SrPuH₂Cl₈ in C2/m, no. 12 was studied in r2SCAN+rVV10, where its density of states effective mass for electrons equals 18 m₀, its effective conduction band density of states (300 K) equals 1.9e+21 cm⁻³, its separation between the lowest conduction band and the next one of the same spin equals 0.35 eV, its energy separation to the opposite-spin conduction band minimum equals 1.00 eV, its effective mass (holes) equals 8.3 m₀ and its effective hole mass for density of states calculations equals 4.3 m₀.